compound	space group	functional	volume [Å³/atom]
trigonal Ga2Fe6Nb3Zr	P3m1, trigonal	r2SCAN	14.2